orthorhombic CrRh (Pmma)
functional: DFT (r2SCAN)
enthalpy of formation: 0.09 eV per atom

tetragonal Sc₄ZrN₅ (I4/m)
functional: r²SCAN+SOC
enthalpy of formation: -2.19 eV per atom

FeTeSe (P2/m)
functional: hybrid DFT (HSE06)
remark: doubtful: it includes the strain energy of another functional's geometry
enthalpy of formation: -0.03 eV per atom

hexagonal HfZr₅Se₆ (P6̄2m)
functional: DFT (r2SCAN)
enthalpy of formation: -1.16 eV per atom

monoclinic CsTlIn₂ICl₃ (Cm)
functional: DFT (PBEsol)
enthalpy of formation: -1.05 eV per atom

orthorhombic RuPtCu₂Al₂ (Fmm2)
functional: hybrid DFT (HSE06)
enthalpy of formation: -0.14 eV per atom

tetragonal Bi₂Se₂Te (I4/mmm)
functional: DFT (PBEsol)
enthalpy of formation: -0.06 eV per atom
experimental value: Bi2Se2Te (R-3m): formation enthalpy -128 kJ/mol

tetragonal La₂FeIr₄Ge₃ (P4̄m2)
functional: DFT (PBEsol)
remark: not the ground state
enthalpy of formation: -0.68 eV per atom

hexagonal ordered InSe₀.₅S₀.₅ (P6̄m2)
functional: PET-OMAD-S+D3(BJ) (machine-learned potential)
enthalpy of formation: -0.50 eV per atom

tetragonal KNi₂Se₂ (I4/mmm)
functional: DFT (r2SCAN)
enthalpy of formation: -0.59 eV per atom

orthorhombic CdSnBi₂ (Pmmn)
functional: optB88-vdW
remark: doubtful: it includes the strain energy of another functional's geometry
enthalpy of formation: 0.07 eV per atom

orthorhombic Ti₄Ir₂Si₃Ge (Immm)
functional: DFT (r2SCAN)
enthalpy of formation: -0.90 eV per atom

monoclinic KYSiSe₂S₂ (P2₁)
functional: DFT (PBEsol)
enthalpy of formation: -1.34 eV per atom

tetragonal La₂Pt₃ZnSb₄ (P4̄m2)
functional: SOGGA
enthalpy of formation: -0.80 eV per atom

LaTa2Si2C (P4/mmm)
functional: MACE-MPA-0 (machine-learned potential)
enthalpy of formation: -0.66 eV per atom

Y4CGa2 (I4/mmm)
functional: DFT (PBEsol)
enthalpy of formation: -0.49 eV per atom

tetragonal Li₂PbNb₂O₇ (I4/mmm)
functional: DFT (r2SCAN)
enthalpy of formation: -2.59 eV per atom

tetragonal Zr₈Rh (I4/mmm)
functional: DFT (r2SCAN)
enthalpy of formation: -0.11 eV per atom

ReMo2Te6 (C2/m)
functional: rVV10
enthalpy of formation: 0.03 eV per atom

rhombohedral Ba₂NiAl (R3m)
functional: r²SCAN+rVV10
remark: doubtful: it includes the strain energy of another functional's geometry
enthalpy of formation: -0.10 eV per atom

trigonal Cd₂Al₂S₄Se (P3̄m1)
functional: vdW-DF-cx
enthalpy of formation: -0.90 eV per atom

triclinic C₁₀H₁₂N₄O₅S (P1)
functional: DFT-LDA
remark: doubtful: it includes the strain energy of another functional's geometry
enthalpy of formation: -0.54 eV per atom

hexagonal Ti₆RuTeSe (P6̄2m)
functional: r²SCAN+SOC
enthalpy of formation: -0.60 eV per atom

rhombohedral Cs₃Rb₂CuSbAs (R3m)
functional: PET-OMat-S (machine-learned potential)
enthalpy of formation: -0.32 eV per atom